First-principles data

1. K2H2SSe (Pm, #6): AFQMC atomisation energy per atom 2.882 eV atom⁻¹
2. Ca2ZnO3 (Immm, #71): AFQMC atomisation energy per atom 4.741 eV atom⁻¹
3. CsRbAl2S4 (C2, #5): AFQMC atomisation energy per atom 4.151 eV atom⁻¹
4. SrTlSCl (R3m, #160): AFQMC atomisation energy per atom 3.918 eV atom⁻¹